Relaxed structures from a DFT study of S on C's site at the C core of the 90° Shockley partial in SiC (F-43m)

They can include metastable forms and reference structures, such as a clean host or a free molecule. Learned potentials proposed many of the starting structures, and made any amorphous part.

The defect in the dipole's cell (C287SSi288), relaxed in r2SCAN:
576
Lattice="15.0888 -15.1411 0.0158 16.9147 15.1411 -0.0209 0 0 12.3218" pbc="T T T"
C 8.44 -7.888 0.011
C 13.824 -7.883 0.006
C 19.139 -7.868 0.007
Si 15.608 -7.256 0.008
Si 20.909 -7.258 0.007
C 15.642 -5.364 0.011
C 20.931 -5.383 0.016
Si 22.713 -4.812 0.04
Si 6.603 -4.696 0.007
Si 12.088 -4.718 0.003
Si 17.426 -4.736 0.013
C 27.867 -2.923 0
C 6.528 -2.804 0.003
C 12.191 -2.826 0.004
C 17.522 -2.845 0.016
Si 2.881 -2.194 0.006
Si 14.025 -2.2 0.009
Si 19.305 -2.221 0.027
C 2.625 -0.307 0.029
C 14.279 -0.316 0.01
C 19.473 -0.325 0.031
Si 16.07 0.324 0.005
Si 6.053 0.362 0.015
C 16.267 2.21 0.007
C 21.619 2.195 0.026
C 27.275 2.16 -0.002
C 11.069 2.345 -0.004
Si 18.063 2.85 0.01
Si 12.82 2.897 0.004
C 18.148 4.737 0.006
C 23.539 4.664 0.017
C 12.868 4.762 0.007
Si 25.347 5.32 -0.005
Si 14.628 5.378 0.005
Si 19.943 5.365 0.008
C 9.344 7.242 -0.002
C 14.639 7.254 0.002
C 19.965 7.259 0
Si 11.111 7.851 0.016
Si 16.402 7.89 -0.003
Si 21.757 7.888 0.001
C 11.092 9.711 0.038
C 16.369 9.775 -0.011
C 21.734 9.789 -0.009
Si 12.839 10.354 -0.002
Si 18.132 10.412 -0.013
C 22.766 -2.926 0.057
Si 24.546 -2.333 0.143
Si 10.908 0.5 0.142
Si 23.532 2.727 0.05
Si 21.206 0.361 0.163
C 25.041 -0.509 0.546
Si 8.81 0.505 1.169
C 26.592 -0.497 1.296
C 9.409 -2.734 1.45
C 13.062 -12.934 1.539
Si 14.821 -12.294 1.545
C 14.742 -10.404 1.546
C 20.033 -10.366 1.532
Si 11.131 -9.807 1.546
Si 16.508 -9.771 1.547
C 11.13 -7.888 1.544
C 16.493 -7.883 1.547
C 21.78 -7.883 1.543
Si 12.929 -7.256 1.547
Si 18.262 -7.251 1.549
C 12.964 -5.354 1.55
C 7.551 -5.299 1.544
Si 9.367 -4.663 1.507
Si 26.977 -2.33 1.537
Si 11.333 -2.154 1.53
C 22.115 -0.381 1.544
Si 30.204 0.313 1.508
C 3.264 2.23 1.531
C 13.641 2.216 1.547
C 8.447 2.319 1.468
Si 26.272 2.724 1.535
Si 4.984 2.905 1.516
Si 10.198 2.946 1.528
C 15.493 4.736 1.545
C 26.241 4.664 1.53
C 10.221 4.794 1.541
Si 6.699 5.401 1.511
Si 11.991 5.378 1.545
Si 17.27 5.373 1.546
C 17.292 7.262 1.539
C 22.667 7.251 1.543
Si 13.753 7.871 1.543
Si 19.071 7.897 1.538
C 13.724 9.744 1.54
C 19.045 9.791 1.53
Si 15.472 10.395 1.53
Si 20.825 10.433 1.53
C 15.387 12.277 1.516
Si 17.122 12.932 1.518
C 16.912 14.822 1.517
Si 23.553 -7.301 1.556
Si 7.545 -7.233 1.553
C 23.553 -5.456 1.569
C 18.291 -5.368 1.551
Si 20.066 -4.757 1.556
Si 25.305 -4.843 1.616
Si 14.767 -4.732 1.552
C 20.14 -2.869 1.556
C 3.831 -2.812 1.55
C 14.867 -2.839 1.558
Si 21.911 -2.278 1.573
Si 16.675 -2.205 1.559
Si 5.615 -2.143 1.565
C 5.343 -0.256 1.612
C 11.749 -0.302 1.593
C 16.872 -0.316 1.565
Si 3.487 0.344 1.561
Si 13.488 0.326 1.568
Si 18.658 0.324 1.573
C 24.372 2.099 1.638
C 18.928 2.211 1.557
Si 20.759 2.85 1.576
Si 15.416 2.851 1.551
C 20.832 4.735 1.556
Si 22.652 5.327 1.561
C 11.994 7.239 1.553
C 25.274 -3.002 1.694
Si 23.907 0.228 1.821
C 9.088 -0.278 2.894
Si 27.42 0.263 2.926
Si 8.6 -2.105 3.022
C 29.3 -0.337 2.995
C 27.25 2.163 3.045
Si 29.039 2.818 3.049
Si 7.578 2.948 3.017
C 7.581 4.802 3.045
Si 14.479 12.916 3.042
C 15.722 -12.925 3.084
Si 17.469 -12.285 3.09
C 12.053 -10.422 3.082
C 17.399 -10.4 3.087
Si 13.836 -9.783 3.084
Si 19.152 -9.759 3.083
C 8.442 -7.885 3.091
C 13.825 -7.887 3.086
C 19.135 -7.886 3.086
Si 15.609 -7.257 3.087
Si 20.899 -7.274 3.085
Si 10.237 -7.233 3.081
C 15.645 -5.365 3.089
C 20.907 -5.415 3.092
C 10.257 -5.304 3.07
Si 22.676 -4.848 3.097
Si 12.079 -4.706 3.09
Si 17.43 -4.735 3.092
Si 6.655 -4.637 3.09
C 22.679 -3.021 3.093
C 27.863 -2.908 3.081
C 12.159 -2.807 3.102
C 17.529 -2.846 3.093
C 6.649 -2.669 3.09
Si 2.876 -2.196 3.085
Si 14.013 -2.193 3.102
Si 19.317 -2.221 3.098
C 2.637 -0.306 3.085
C 14.27 -0.308 3.13
C 19.52 -0.329 3.089
Si 0.838 0.324 3.067
Si 10.858 0.345 3.096
Si 16.064 0.328 3.117
Si 21.322 0.276 3.075
C 11.011 2.235 3.064
C 16.268 2.215 3.095
C 21.642 2.166 3.111
C 5.823 2.353 3.069
Si 12.785 2.852 3.081
Si 18.064 2.855 3.097
C 12.847 4.73 3.084
C 18.151 4.745 3.088
C 23.543 4.68 3.119
Si 25.352 5.327 3.078
Si 9.345 5.397 3.077
Si 14.617 5.362 3.085
Si 19.947 5.377 3.092
C 9.344 7.248 3.086
C 14.633 7.241 3.082
C 19.974 7.276 3.081
Si 11.115 7.841 3.098
Si 16.398 7.885 3.079
Si 21.772 7.908 3.08
C 11.102 9.691 3.117
C 16.368 9.77 3.07
C 21.765 9.831 3.07
Si 12.838 10.355 3.082
Si 18.13 10.41 3.069
C 18.037 12.297 3.058
Si 24.367 -2.352 3.241
Si 6.017 0.503 3.215
Si 23.532 2.755 3.173
C 23.854 -0.517 3.687
Si 8.106 0.511 4.252
C 22.32 -0.5 4.424
C 26.765 -0.383 4.495
C 13.045 -12.938 4.611
Si 14.813 -12.3 4.622
C 14.738 -10.408 4.625
C 20.032 -10.361 4.632
Si 11.152 -9.782 4.623
Si 16.506 -9.773 4.627
C 11.142 -7.873 4.62
C 16.492 -7.885 4.628
C 21.781 -7.878 4.625
Si 18.262 -7.253 4.627
Si 23.552 -7.284 4.64
Si 7.545 -7.231 4.632
Si 12.937 -7.249 4.625
C 12.973 -5.352 4.624
C 18.291 -5.372 4.63
C 23.552 -5.429 4.646
C 7.551 -5.301 4.63
Si 20.065 -4.764 4.631
Si 9.365 -4.664 4.622
Si 14.775 -4.73 4.63
C 20.141 -2.888 4.632
C 3.814 -2.83 4.62
C 14.882 -2.841 4.633
C 9.402 -2.736 4.621
Si 21.918 -2.327 4.621
Si 26.976 -2.275 4.605
Si 16.693 -2.203 4.635
Si 5.58 -2.144 4.627
C 16.923 -0.316 4.64
Si 3.426 0.336 4.644
Si 18.724 0.322 4.631
Si 30.167 0.308 4.557
C 3.258 2.231 4.621
C 13.627 2.221 4.63
C 18.937 2.212 4.632
C 8.437 2.321 4.552
Si 20.765 2.832 4.633
Si 26.345 2.805 4.618
Si 4.98 2.911 4.621
Si 10.192 2.9 4.602
Si 15.41 2.851 4.63
C 15.489 4.737 4.627
C 20.834 4.73 4.63
C 26.282 4.712 4.611
C 10.217 4.765 4.612
Si 22.647 5.345 4.641
Si 6.701 5.402 4.597
Si 11.986 5.365 4.626
Si 17.268 5.373 4.626
C 11.994 7.226 4.631
C 17.289 7.26 4.621
C 22.664 7.262 4.624
Si 13.753 7.864 4.622
Si 19.069 7.896 4.62
C 13.727 9.736 4.615
C 19.04 9.785 4.61
Si 15.47 10.397 4.607
Si 20.819 10.424 4.61
C 15.383 12.285 4.588
Si 17.121 12.933 4.593
C 16.903 14.825 4.576
Si 25.314 -4.834 4.668
C 25.292 -2.985 4.703
Si 11.29 -2.155 4.657
C 5.169 -0.282 4.681
C 11.563 -0.27 4.703
Si 13.418 0.34 4.662
C 24.561 2.14 4.712
Si 25.018 0.25 4.887
C 7.828 -0.284 5.962
Si 27.586 0.257 6.04
C 27.865 -2.925 6.139
Si 8.32 -2.138 6.094
C 19.633 -0.331 6.122
C 29.38 -0.341 6.107
Si 21.527 0.27 6.059
C 21.687 2.17 6.14
C 27.276 2.156 6.143
C 5.875 2.258 6.145
Si 29.049 2.827 6.142
Si 7.587 2.935 6.105
C 7.58 4.791 6.131
Si 12.839 10.35 6.15
Si 18.131 10.413 6.149
C 18.038 12.301 6.14
Si 14.484 12.906 6.127
C 15.713 -12.925 6.165
Si 17.461 -12.284 6.17
C 12.058 -10.414 6.164
C 17.398 -10.395 6.168
Si 13.839 -9.779 6.167
Si 19.15 -9.74 6.164
C 8.445 -7.88 6.172
C 13.827 -7.882 6.167
C 19.141 -7.866 6.167
Si 15.611 -7.253 6.169
Si 20.911 -7.251 6.166
Si 10.244 -7.241 6.161
C 15.649 -5.361 6.171
C 20.934 -5.377 6.173
C 10.274 -5.328 6.15
Si 22.71 -4.782 6.186
Si 6.603 -4.694 6.169
Si 12.091 -4.716 6.165
Si 17.437 -4.732 6.171
C 22.767 -2.898 6.187
C 6.528 -2.803 6.165
C 12.194 -2.824 6.166
C 17.544 -2.841 6.173
Si 2.881 -2.194 6.168
Si 14.03 -2.197 6.172
Si 19.344 -2.216 6.166
C 2.624 -0.306 6.19
C 14.285 -0.313 6.175
Si 0.819 0.322 6.159
Si 16.081 0.326 6.167
Si 6.053 0.362 6.178
C 16.27 2.214 6.17
C 11.067 2.345 6.159
Si 23.553 2.763 6.202
Si 12.818 2.899 6.168
Si 18.069 2.851 6.166
C 18.149 4.74 6.167
C 23.55 4.688 6.175
C 12.866 4.763 6.17
Si 25.356 5.332 6.156
Si 9.345 5.386 6.151
Si 14.627 5.38 6.167
Si 19.945 5.368 6.165
C 9.344 7.241 6.16
C 14.638 7.255 6.165
C 19.966 7.261 6.161
Si 11.113 7.841 6.171
Si 16.401 7.892 6.159
Si 21.757 7.891 6.163
C 11.098 9.693 6.183
C 16.369 9.777 6.151
C 21.734 9.791 6.153
Si 24.55 -2.333 6.29
Si 10.906 0.501 6.306
C 25.09 -0.514 6.636
Si 8.809 0.506 7.332
C 26.623 -0.507 7.412
C 9.411 -2.732 7.611
C 8.446 2.32 7.63
C 13.056 -12.936 7.696
Si 14.816 -12.296 7.706
C 14.741 -10.405 7.707
C 20.033 -10.364 7.693
Si 11.135 -9.805 7.706
Si 16.509 -9.77 7.708
C 11.134 -7.886 7.704
C 16.496 -7.881 7.709
C 21.779 -7.878 7.703
Si 12.932 -7.254 7.708
Si 23.55 -7.292 7.714
Si 7.548 -7.231 7.715
Si 18.267 -7.247 7.709
C 12.969 -5.352 7.71
C 18.301 -5.362 7.712
C 23.551 -5.443 7.72
C 7.552 -5.297 7.705
Si 9.369 -4.661 7.668
Si 14.774 -4.729 7.712
Si 20.078 -4.745 7.713
C 20.169 -2.857 7.713
C 3.83 -2.812 7.712
C 14.881 -2.835 7.717
Si 21.952 -2.252 7.721
Si 26.981 -2.337 7.68
Si 11.335 -2.152 7.691
Si 16.698 -2.203 7.711
Si 5.614 -2.143 7.727
C 22.213 -0.361 7.655
C 16.932 -0.315 7.702
Si 3.485 0.345 7.722
Si 13.49 0.329 7.728
Si 18.751 0.317 7.67
Si 30.183 0.31 7.66
C 3.263 2.231 7.692
C 13.642 2.219 7.708
C 18.955 2.206 7.699
Si 26.277 2.725 7.691
Si 20.786 2.834 7.685
Si 4.984 2.906 7.678
Si 10.197 2.947 7.69
Si 15.417 2.854 7.709
C 15.493 4.739 7.707
C 20.843 4.726 7.701
C 26.25 4.668 7.688
C 10.22 4.795 7.703
Si 22.659 5.332 7.718
Si 6.699 5.405 7.672
Si 11.989 5.38 7.708
Si 17.271 5.374 7.705
C 11.993 7.24 7.715
C 17.291 7.263 7.701
C 22.669 7.254 7.704
Si 13.75 7.874 7.705
Si 19.071 7.897 7.699
C 13.72 9.748 7.7
C 19.044 9.791 7.693
Si 15.467 10.398 7.69
Si 20.824 10.433 7.692
C 15.381 12.28 7.673
Si 17.116 12.933 7.677
C 16.899 14.823 7.671
Si 25.314 -4.861 7.754
C 25.301 -3.047 7.8
C 5.341 -0.256 7.774
C 11.75 -0.3 7.755
C 24.397 2.12 7.769
Si 24.053 0.229 7.94
C 9.088 -0.278 9.056
Si 27.395 0.241 9.101
Si 21.311 0.36 9.077
C 15.719 -12.925 9.245
C 12.051 -10.428 9.244
C 17.399 -10.398 9.248
Si 13.834 -9.786 9.246
Si 19.153 -9.756 9.244
C 13.826 -7.888 9.247
C 19.139 -7.88 9.248
Si 15.61 -7.256 9.248
Si 20.904 -7.264 9.246
Si 10.238 -7.234 9.241
C 15.65 -5.364 9.25
C 10.258 -5.304 9.231
Si 12.081 -4.705 9.249
Si 17.436 -4.732 9.25
C 27.859 -2.903 9.243
Si 2.872 -2.196 9.245
Si 19.337 -2.219 9.245
Si 8.6 -2.105 9.183
C 2.63 -0.305 9.245
C 19.559 -0.324 9.243
C 29.298 -0.336 9.156
Si 0.828 0.323 9.225
C 11.012 2.236 9.225
C 16.277 2.213 9.246
C 27.24 2.151 9.207
C 5.823 2.354 9.23
Si 18.075 2.848 9.241
Si 29.03 2.807 9.212
Si 7.577 2.95 9.178
Si 12.785 2.855 9.242
C 12.846 4.734 9.247
C 18.156 4.739 9.243
C 7.581 4.804 9.206
Si 25.356 5.323 9.237
Si 9.344 5.4 9.237
Si 14.617 5.365 9.246
Si 19.953 5.367 9.243
C 14.631 7.245 9.244
C 9.342 7.253 9.245
C 19.977 7.269 9.238
Si 16.397 7.886 9.24
Si 21.773 7.906 9.241
C 16.364 9.772 9.231
C 21.765 9.829 9.232
Si 12.833 10.361 9.243
Si 18.127 10.41 9.229
C 18.032 12.298 9.219
Si 14.474 12.92 9.203
Si 17.467 -12.284 9.251
C 8.444 -7.887 9.251
C 20.919 -5.397 9.255
Si 22.695 -4.824 9.254
Si 6.654 -4.638 9.251
C 22.733 -2.97 9.259
C 12.163 -2.806 9.261
C 17.544 -2.841 9.254
C 6.649 -2.67 9.251
Si 24.488 -2.322 9.338
Si 14.02 -2.192 9.257
C 14.286 -0.308 9.279
Si 10.858 0.346 9.256
Si 16.088 0.326 9.255
C 21.647 2.193 9.257
Si 23.554 2.747 9.315
C 23.547 4.676 9.276
Si 11.113 7.846 9.26
C 11.099 9.695 9.278
Si 6.016 0.504 9.376
C 24.483 -0.546 9.472
Si 8.106 0.512 10.413
C 26.863 -0.38 10.742
Si 30.159 0.305 10.723
C 8.438 2.322 10.713
C 16.901 14.825 10.74
C 13.041 -12.941 10.775
Si 14.809 -12.303 10.784
C 14.737 -10.41 10.787
C 20.032 -10.36 10.793
Si 11.149 -9.789 10.784
Si 16.505 -9.775 10.788
C 11.14 -7.878 10.781
C 16.491 -7.886 10.789
C 21.783 -7.875 10.786
Si 12.935 -7.252 10.785
Si 18.261 -7.255 10.788
Si 23.554 -7.28 10.799
Si 7.545 -7.236 10.792
C 12.972 -5.354 10.784
C 18.287 -5.373 10.794
C 23.554 -5.423 10.809
C 7.551 -5.304 10.79
Si 20.059 -4.775 10.796
Si 25.317 -4.819 10.835
Si 9.365 -4.666 10.783
Si 14.774 -4.731 10.789
C 20.133 -2.885 10.807
C 3.813 -2.831 10.78
C 14.882 -2.842 10.791
C 9.402 -2.737 10.78
Si 21.922 -2.466 10.814
Si 26.992 -2.266 10.786
Si 11.291 -2.156 10.815
Si 16.69 -2.204 10.791
Si 5.579 -2.145 10.787
C 5.167 -0.282 10.841
C 16.919 -0.318 10.79
Si 3.424 0.336 10.804
Si 13.425 0.339 10.814
Si 18.706 0.327 10.786
C 3.257 2.231 10.781
C 13.631 2.22 10.787
C 18.931 2.21 10.79
Si 15.415 2.848 10.785
Si 20.749 2.835 10.795
Si 26.337 2.788 10.782
Si 4.98 2.912 10.781
Si 10.192 2.902 10.762
C 15.491 4.735 10.785
C 20.833 4.727 10.789
C 26.276 4.7 10.774
C 10.217 4.767 10.772
Si 22.648 5.334 10.8
Si 6.701 5.403 10.757
Si 11.985 5.37 10.789
Si 17.271 5.369 10.783
C 11.991 7.233 10.797
C 17.29 7.257 10.779
C 22.665 7.254 10.785
Si 13.751 7.869 10.784
Si 19.07 7.891 10.778
C 13.723 9.741 10.779
C 19.04 9.783 10.769
Si 15.467 10.399 10.769
Si 20.818 10.423 10.77
C 15.379 12.287 10.753
Si 17.117 12.934 10.756
C 25.303 -2.975 10.879
C 11.568 -0.271 10.859
S 22.325 -0.342 10.85
C 24.546 2.108 10.87
Si 25.077 0.214 10.979
C 7.827 -0.284 12.122
C 15.713 -12.926 12.326
Si 17.461 -12.285 12.331
C 12.057 -10.414 12.327
C 17.397 -10.396 12.329
Si 13.838 -9.779 12.328
Si 19.149 -9.743 12.326
Si 10.24 -7.246 12.322
C 10.271 -5.332 12.311
Si 8.32 -2.138 12.254
C 29.402 -0.34 12.298
Si 0.821 0.322 12.32
Si 27.614 0.267 12.257
C 5.875 2.258 12.305
Si 29.049 2.83 12.308
Si 7.588 2.935 12.265
C 7.58 4.792 12.291
Si 9.346 5.387 12.311
C 18.039 12.3 12.3
Si 14.488 12.908 12.3
